Computed values

Q: What does HSE06 on r2SCAN geometries give for an O atom (bonded to 1 In, 2 Ga and 1 Zn; 2.46 Å from the defect) at interstitial H (charge -1; as H on metal; nearest metals Ga at 1.6 Å, Zn at 2.0 Å, Ga at 2.6 Å, Zn at 3.1 Å and In at 3.2 Å) in low-density a-InGaZnO4 model with ρ = 5.53 g·cm⁻³ (remark: such values missed their lab check; a learned potential made the glass; usually not the lowest form at this charge)?
A: The quadrupole coupling C_Q of ¹⁷O is -1.88 MHz.

Q: What does DFT (r2SCAN) give for a free-standing wire, 0.58 nm across and running along [110], of tetragonal WSi2 [I4/mmm, No. 139] (9 atoms per repeat, as W3Si6, 300 K, current along the wire) (remark: not checked against measurements; partly reconstructed from the ideal cut; magnetic here, unlike the bulk, perhaps spuriously)?
A: The ballistic conductance is 3.24 G₀, the ballistic conductance per cross-sectional area is 0.944 ×10¹⁵ S/m², the ratio to the bulk's ballistic conductance per area is 7.20, the ratio to the bulk's conductivity (at the same constant relaxation time) is 6.15 and the share of the ballistic conductance in the majority spin channel is 77 %.

Task: estimate the r2SCAN+rVV10 result for a free-standing (001) film of 6 cation layers cut from polar orthorhombic (Pca21) Hf0.5Zr0.5O2 (polar axis c, Hf and Zr in alternate planes, at +1.5% biaxial strain, with 1 × (OH⁻ added on the positive face and H⁺ added on the negative face) per 27 Å² cell) (remark: not checked against measurements; rough, as the bare film leaves this phase).
Answer: energy change from the bare film (per pair of charges put on the faces, taking up H2O, negative if favorable) -1.465 eV

Q: What does DFT (r2SCAN) give for substitutional B on the Si site at the (111) extrinsic stacking fault in cubic SiC [F-43m, No. 216] (charge -1) (remark: not checked against measurements)?
A: The segregation energy (on the site nearest the fault plane, negative if bound, from the side of the polar fault on which the guest's energy is lower) is 0.116 eV and the segregation energy (on the lowest site near the fault, negative if bound, from the side of the polar fault on which the guest's energy is lower) is 0.018 eV.

Q: What does scalar-relativistic Hartree-Fock give for an isolated neutral Sc–Co atom pair (lowest electronic state found, head-on collision, by centre-of-mass energy) (remark: not checked against measurements)?
A: The distance of closest approach (at 10 eV) is 1.509 Å, the distance of closest approach (at 30 eV) is 1.159 Å, the distance of closest approach (at 100 eV) is 0.898 Å, the distance of closest approach (at 300 eV) is 0.694 Å, the distance of closest approach (at 1000 eV) is 0.508 Å and the distance of closest approach (at 3000 eV) is 0.3405 Å.

Q: What does rev-vdW-DF2 with spin-orbit coupling give for a van der Waals bilayer of WSSe in AbA BcB registry with the S sides of its two S-W-Se layers facing each other (sites lettered from the bottom, anions in capitals, doped by two symmetric gates, carriers at 300 K, atoms held fixed) (remark: not checked against measurements)?
A: The share of the carriers on layer 1 from the bottom with 3×10¹³ holes per cm² is 0.47, the share of the carriers on layer 2 from the bottom with 3×10¹³ holes per cm² is 0.53, the share of the carriers on layer 1 from the bottom with 1×10¹³ holes per cm² is 0.47, the share of the carriers on layer 2 from the bottom with 1×10¹³ holes per cm² is 0.53, the share of the carriers on layer 1 from the bottom with 0.3×10¹³ holes per cm² is 0.47 and the share of the carriers on layer 2 from the bottom with 0.3×10¹³ holes per cm² is 0.53.

Q: What does PBEsol with a finer k-mesh on r2SCAN+rVV10 geometries give for a ferroelectric Pca2_1 Hf0.5Zr0.5O2(001) film sandwiched between W(110) electrodes under short-circuit conditions (8 cation planes thick, ordered alloy, bcc W strained to fit the film, abrupt single-domain model, polarization counted from cubic fluorite, with 1/2 O removed and 1/2 N added for each outermost cation at its top interface, polarized toward the top interface) (remark: not checked against measurements; includes any change in the interface's reconstruction)?
A: The energy change from the stoichiometric interface (relative to O2 and N2 at 0 K, uncorrected) is 1.88 eV per O replaced.

Task: estimate the DFT (r2SCAN) result for the Mo/MoO3/Mo trilayer of bcc Mo(110) and approximately 7 Å of MoO3 quenched from the melt (the lowest in energy of 3 small samples, listed from the bottom up, close-packed rows parallel) (remark: this method missed its lab check; a learned potential made the glass; the film has reacted with the leads).
Answer: rigid work of separation (at the weakest rigid cut) 2.80 J/m², relaxed work of separation (at the weakest rigid cut) 1.12 J/m², rigid work of separation (between the lower Mo and the MoO3) 7.81 J/m² and rigid work of separation (between the MoO3 and the upper Mo) 9.38 J/m²